Computed values

vdW-DF-cx predicts that an Ir<sub>2</sub>PdNi(11-20) slab in R-3m (6.7 Å film) (remark: doubtful: it includes the strain energy of another functional's geometry) has a specific surface energy of 3.2 J m⁻².
DFT-r2SCAN predicts that a TiNbRu<sub>3</sub>Al(010) slab in Amm2 (6.4 Å film) has a specific surface energy of 2.7 J m⁻².
MS1 predicts that an ordered In<sub>0.4</sub>Ga<sub>0.4</sub>Al<sub>0.2</sub>N(100) slab in C2 (3.7 Å film) (remark: doubtful: it includes the strain energy of another functional's geometry) has a specific surface energy of 2.2 J m⁻².
BEEF-vdW gives a SrLaAgSTe<sub>2</sub>(010) slab in Cmcm (14.4 Å film) (remark: doubtful: it includes the strain energy of another functional's geometry) a specific surface energy of 0.6 J m⁻².
optB88-vdW gives a Ba<sub>2</sub>Cu<sub>2</sub>BiS<sub>5</sub>(010) slab in C2/m (8.1 Å film) (remark: doubtful: it includes the strain energy of another functional's geometry) a specific surface energy of 0.6 J m⁻².
DFT-HSE06 gives a Sc<sub>2</sub>As(001) slab in P4/nmm (22.3 Å film) (remark: doubtful: it includes the strain energy of another functional's geometry) a specific surface energy of 1.2 J m⁻².
DFT-HSE06 predicts that a Si<sub>2</sub>CGe(110) slab in Fmm2 (4.9 Å film) (remark: doubtful: it includes the strain energy of another functional's geometry) has a specific surface energy of 1.3 J m⁻².
PET-OMAD-S (machine-learned potential) gives a Ru<sub>3</sub>B(110) slab in Cmcm (10.6 Å film) a specific surface energy of 3.5 J m⁻².
SOGGA gives the (001) surface of CdO in Fm-3m (7.1 Å film) a specific surface energy of 0.7 J m⁻². In the lab, CdO (Fm-3m) shows a mean surface energy of 0.5 J/m² (rough surface enthalpy from heat of dissolution of powder, heat of solution calorimetry).
DFT-HSE06 gives the (010) surface of In2Ga2P3As in Cm (6.0 Å film) a specific surface energy of 0.6 J m⁻².
DFT (LDA) predicts that an InSnSb(11-20) slab in R3m (4.2 Å film) (remark: doubtful: it includes the strain energy of another functional's geometry) has a specific surface energy of 0.5 J m⁻².
DFT (LDA) gives a Ni<sub>3</sub>Sb(100) slab in I4/mmm (3.7 Å film) (remark: doubtful: it includes the strain energy of another functional's geometry) a specific surface energy of 2.0 J m⁻².